First-principles data

zinc-blende GaP [F-43m], Nb on Ga's site, net spin 1 μB at charge +1 and 2 μB at charge 0 by HISS + one-dimensional multiphonon theory with HSE06 coupling (remark: from an extrapolated curve; other routes probably dominate; such values missed their lab check badly, and real capture can be far faster) => direct multiphonon capture cross-section at 300 K (hole capture at charge 0) 3.5e-21 cm²
GaN, (P_N–Vac_N) defect complex, total magnetization (μB): 1 for q = +2, 0 for q = +1 by DD-r²SCAN + one-dimensional multiphonon theory with HSE06 coupling (remark: one charge is never the lowest (negative U); such values missed their lab check badly, and real capture can be far faster) => direct multiphonon capture cross-section at 300 K (hole capture at charge +1) 6.9e-17 cm²